According to r²SCAN+rVV10, rubidium copper trichloride (RbCuCl3) in C2/c has a modulus of rigidity (G) of 8.8 GPa, a Young's modulus of 23.0 GPa, a lateral contraction ratio ν of 0.30, a volumetric mass density of 3.43 g/cc, an inverse volume compressibility of 19.2 GPa and a universal anisotropy factor A_U of 2.0.